DFT results

r2SCAN predicts that Ge_Si (site 3 of 3) in 5H-CaAlSi (#187) (on 1 of 20 sublattice sites) has a lattice constant a of 4.191 Å, a lattice constant c of 21.94 Å, a mean distance from the doped site to its 3 nearest neighbours of 2.467 Å and a change in volume per atom of 0.100 %.
r2SCAN predicts that Ir_Ge in rutile germanium dioxide (#136) (on 1 of 8 sublattice sites) has a lattice constant a of 4.425 Å, a lattice constant c of 2.914 Å, a mean distance from the doped site to its 6 nearest neighbours of 1.971 Å and a change in volume per atom of 2.158 %.